| formula | space group | observed | method | remark | result |
|---|---|---|---|---|---|
| PbF2 | Fm-3m | a = 5.93 Å (β, fluorite, 298 K) | BEEF-vdW | - | unit-cell edge length a 6.060 Å |
| AgBiP2Se6 | R-3, #148 | - | r²SCAN+rVV10 | - | ΔH_f -0.24 eV/atom |
| defect chalcopyrite zinc thiogallate | - | - | hybrid DFT (HSE06) | - | ΔH_f -0.87 eV/atom |
| iodine monochloride | P2_1/c, #14 | - | hybrid DFT (HSE06) | it relaxed far from the starting structure | calculated direct gap E_g^dir 3.15 eV |